First-principles data

Task: estimate the PBE result for trigonal GaAlN2 (#156) (P3m1 atomic arrangement with 12% mixed pairs).
Answer: energy per atom referenced to the P3m1-ordered phase with 25% unlike pairs -0.751 meV per atom